Computed values

Compound; Case; Functional; Remark; Activation energy relative to the separately adsorbed reactants [eV]
reaction Me-amd* + HI* → HMe-amd* + I* on Ni(111); HMe-amd: N,N'-dimethylacetamidine, Me-amd: N,N'-dimethylacetamidinate; rev-vdW-DF2; this method missed its lab check; 0.13
reaction Rh(cod)(Cp)* + H* → Rh(cod)* + CpH* on Rh(111) precovered with 5.1 H per nm²; 1.57 nm² cell, cod: 1,5-cyclooctadiene; rev-vdW-DF2; "this method missed its lab check on clean surfaces' barriers; the path may rise further; a lower path may have been missed; only an estimate, as no saddle converged"; 0.80
the reaction cyclo[CCCH2CHCCHCH2CH]* + O* → cyclo[CCCH2CHCCCH2CH]* + OH* on Ir(111); -; optB88-vdW//rev-vdW-DF2; "the same calculation in rev-vdW-DF2 missed its lab check; a much lower path may exist"; 1.51
Si2H6(a) + F(a) → SiH3SiH2(a) + HF(a) on C54 TiSi2(111) (Si-terminated); -; rev-vdW-DF2; this method missed its lab check; 1.66
*MoO(OH) + *H → *MoO + *H2O on MoSi2(10-11) (hexagonal, Si-terminated); -; optB88-vdW//rev-vdW-DF2; "the same calculation in rev-vdW-DF2 missed its lab check; the barrier may be far too high, as the path may not begin at the reactant's lowest pose; only an estimate, as no saddle converged"; 2.32
Al(CH3CH(CH2)CH3)3F* + TiF3* → Al(CH3CH(CH2)CH3)2F* + Ti(CH3CH(CH2)CH3)F3* on the Al-terminated Al3Ti(110) surface; -; r²SCAN+rVV10//rev-vdW-DF2; "the same calculation in rev-vdW-DF2 missed its lab check; may include the slab's own magnetism; the barrier may be too low, as DFT didn't follow the whole path"; 0.42
Ru(CH2CHCH2)2 + O → Ru(CH2CHCH2)(CH2CHCH) + OH reaction with all species adsorbed on Ru(0001); -; r²SCAN+rVV10//rev-vdW-DF2; "the same calculation in rev-vdW-DF2 missed its lab check; a lower path, on which other bonds change too, may exist; the barrier may be far too high, as the path may not begin at the reactant's lowest pose"; 1.87
CH2CHCH2 + O → CH2CCH2 + OH reaction with all species adsorbed on Mo(321); -; rev-vdW-DF2; this method missed its lab check; 1.60
reaction of Ni(tmeda)Cl2* with AlCl3* to form Ni(tmeda)Cl* and AlCl4* on Al/Ni-terminated NiAl(110); tmeda: tetramethylethylenediamine; r²SCAN+rVV10//rev-vdW-DF2; "the same calculation in rev-vdW-DF2 missed its lab check; the path may rise further; a lower minimum lies just before the saddle; only an estimate, as no saddle converged; further bonds break past the saddle"; 0.45
the reaction TaI5* + H* → TaI4* + HI* on Si-terminated TaSi2(10-12); -; r²SCAN+rVV10//rev-vdW-DF2; "the same calculation in rev-vdW-DF2 missed its lab check; the barrier may be far too high, as the path may not begin at the reactant's lowest pose; only an estimate, as no saddle converged"; 2.55
reaction Al(CH3)2* + CuI* → Al(CH3)2I* + Cu* on Cu(111); -; optB88-vdW//rev-vdW-DF2; "the same calculation in rev-vdW-DF2 missed its lab check; the saddle is only one stage's, and another may be higher; DFT didn't follow the whole path; the top lies below the separated reactants or products"; -0.01
reaction of adsorbed NH2 with adsorbed O to produce adsorbed NH and OH on the Mo/N-terminated (001) surface of β-Mo2N; -; RPBE//rev-vdW-DF2; -; 0.94